{"compound": "Lu2OsCl2", "space_group": "R-3m", "method": "r²SCAN+rVV10", "density [g/cm³]": 9.24, "energy above competing phases [meV/atom]": 267, "cohesive energy [eV/atom]": 5.42, "states at Fermi level [per eV per atom]": 0.34}
{"compound": "LuIrBe intermetallic", "space_group": "P6_3/mmc", "method": "r²SCAN", "formation energy [eV per atom]": -0.74}
{"compound": "VSiP", "space_group": "C2/m", "method": "r²SCAN", "shear modulus [GPa]": 96, "Young's modulus [GPa]": 233}
{"compound": "TaRu3B", "space_group": "Pm-3m", "method": "r²SCAN", "magnetic moment [μB per atom]": 0.00}